Calculated properties

- InMgPt (No. 216): hybrid DFT (HSE06) theoretical E_g 0.00 eV
- Ag₂CuNb (No. 123), lattice fixed to that of NbRu₂Cu: hybrid DFT (HSE06) density of states within about 0.2 eV of the Fermi energy 0.491 states/eV per atom, spin polarization ratio near the Fermi energy -48.65 %, largest on-site spin moment 1.737 μB